compound & symmetry & case & theory & result \\
\hline
LaCr$_{3}$Sn & P2$_{1}$/m & - & r2SCAN & E$_{form}$ -0.3 eV atom⁻¹ \\
Ni2VGe & P63/mmc & (21-30) surface & r2SCAN & E$_{vac}$ − E$_{F}$ 4.6 eV \\